Computed values

r2SCAN predicts that a near-interface oxygen vacancy with H and F added to it in the a-SiO2/a-InGaZnO4 stack (model 2) (1.2 Å into the amorphous InGaZnO4 from interface 1) (remark: one site in one model; shallow levels aren't counted) has a stable charge across the gap of amorphous InGaZnO4 of 2 e.
harmonic transition-state theory on rev-vdW-DF2 predicts that surface decomposition of SiH2I* to SiH2* + I* on the Si termination of NbSi2(10-12) (remark: this method missed its lab check on barriers; the saddle has no imaginary mode on a rigid slab) has a log10 of the backward rate constant in s⁻¹ (300 °C, per site at unit coverages) of 7.8.
HSE06 gives the point defect W_Hf in monoclinic hafnium oxide (space group P2_1/c) (in its lowest form at each charge) (remark: the supercell may bias an open shell's anisotropy; not checked against measurements) a lowest principal value of the elastic dipole (positive if it expands the crystal) (charge 0) of -5.3 eV, a middle principal value of the elastic dipole (positive if it expands the crystal) (charge 0) of -4.4 eV and a highest principal value of the elastic dipole (positive if it expands the crystal) (charge 0) of -2.2 eV.
optB88-vdW//rev-vdW-DF2 predicts that the reaction Ti(N(CH3)2)(Cp)* → Ti(N(CH3)2)* + (Cp)* on Si-terminated C49-TiSi2(021) (axes a < c < b) (remark: the same calculation in rev-vdW-DF2 missed its lab check) has an activation barrier from the adsorbed reactant of 1.47 eV.
harmonic transition-state theory on RPBE//rev-vdW-DF2 predicts that the reaction Al(C2H5)Cl* → AlCl* + C2H5* on Al-terminated Al3Ta(110) (remark: no saddle, and the path may rise further) has a log10 of the forward rate constant in s⁻¹ (200 °C) of 6.2, a log10 of the forward rate constant in s⁻¹ (300 °C) of 7.3, a log10 of the forward rate constant in s⁻¹ (400 °C) of 8.0 and a log10 of the backward rate constant in s⁻¹ (300 °C, per site at unit coverages) of 11.9.
r²SCAN-D4//ωB97X-D3(BJ) predicts that the gas-phase ion-pair formation e⁻ + SiMe3(SMe) → SiMe3⁺ + SMe⁻ + e⁻ (remark: not checked against measurements) has a thermochemical threshold energy at 0 K of 8.24 eV.
r²SCAN+rVV10 predicts that the reaction SiH3(g) + Cl* → SiH3Cl(g) (abstraction by a radical) at a surface Ge atom on chlorine-passivated germanium (111) surface (1.25 nm² cell) (remark: not checked against measurements) has an adsorption energy before reaction (negative if bound) of -0.14 eV and a reaction energy (from the separated reactants to the separated products) of -1.05 eV.
rev-vdW-DF2 gives the CH3CH(CH3)CH2C(CH3)CH3/Ru(10-15) adsorption system a net Bader charge on the adsorbate of -0.10 e, a work function change on adsorption (one adsorbate per 1.35 nm²) of -0.96 eV and a highest harmonic wavenumber of the adsorbate of 3024 cm-1.
ωB97M(2)//PBE0-D3(BJ) gives the gas-phase reaction MoCl5(OSiMe3) → MoCl5 + OSiMe3 (remark: not checked against measurements) a bond dissociation enthalpy at 298 K of 266.7 kJ/mol.
rev-vdW-DF2 gives an adsorbed hydrogen atom on a rhodium (111) surface already carrying 1.3 cyclopentadienyl ligands per square nanometer (1.57 nm² cell) a shortest bond from adsorbate H to surface Rh of 1.85 Å.
DD-r²SCAN gives a vacancy of O next to a vacancy of O in ZrSiO4 (space group I41/amd) (in its lowest form at each charge) (remark: not checked against measurements) a relaxation volume (charge 0) of -3.9 Å³, a slope of the formation energy with tensile biaxial strain in the (001) plane (charge 0) of 18 meV/%, a slope of the formation energy with tensile strain under uniaxial stress along [100] (charge 0, minimum over orientations) of 5 meV/% and a slope of the formation energy with tensile strain under uniaxial stress along [100] (charge 0, maximum over orientations) of 12 meV/%.
r²SCAN+rVV10 predicts that the band of the bend of OH bonded to two Al and Hf (the lower in wavenumber of 2 such; 2 modes per cell) at the reacting site before the step O-HfCl3* + H2O → O-HfCl2(OH)* + HCl (earlier: HfCl4 binds at O-H and loses Cl as HCl) on hydroxylated α-Al2O3(0001) (15.3 bridging OH/nm²) (1.4 nm² cell) (remark: such values missed their lab check in r2SCAN+rVV10; less sure, as it couples to atoms that were held) has a harmonic wavenumber of the band's lowest mode of 844 cm-1 and a harmonic wavenumber of the band's highest mode of 868 cm-1.
r²SCAN+rVV10 gives a C atom (in C3H6O2; bonded to 2 O and C, and to Si of the surface) of reacted EtCOOH (inserted into a surface Si-Si bond) on H-terminated Si(100)-(2×1) (one H per dimer atom) (coverage 0.85 per nm²) (remark: other products may be lower) a shortest bond length C-O of 1.41 Å, a longest bond length C-O of 1.42 Å, a bond length C-C of 1.53 Å, a bond length C-Si (to the surface) of 1.95 Å and a height above the adsorbate-free surface's top heavy atom of 1.5 Å.
ωB97M-V//ωB97X-D3(BJ) gives the gas-phase dissociation Ru(allyl)I(CO)⁻ → RuI(CO) + allyl⁻ (remark: not checked against measurements; a ground state's spin is unsure) a dissociation energy at 0 K of 4.67 eV.
transition-state theory on r²SCAN+rVV10 gives the reaction Hf(NMe2)4 → C8H23HfN4* + H* (by C-H scission; Hf(NMe2)4 = tetrakis(dimethylamido)hafnium) at a full inhibitor layer of methanethiol (bound by MeSH → CH3S* + ½ H2; 8.1 per nm²), less one molecule per cell, on clean tungsten (110) surface (1.48 nm² cell, gas at 10 Pa) (remark: not checked against measurements; a product has no bond to the surface, and might desorb; an unconfirmed saddle; the reference layer relaxed to a lower form; with estimated vibrations) a log10 of the net rate per site in s⁻¹, ignoring competing reactions (150 °C) of -27.2, a log10 of the net rate per site in s⁻¹, ignoring competing reactions (250 °C) of -23.3 and a log10 of the net rate per site in s⁻¹, ignoring competing reactions (350 °C) of -20.6.
PBE0-D3(BJ)//ωB97X-D3(BJ) gives gaseous Ir(OH)2⁺ (singlet, cation of: dihydroxoiridium) an electronic energy of the triplet relative to the singlet of 0.18 eV and an electronic energy of the quintet relative to the singlet of 0.43 eV.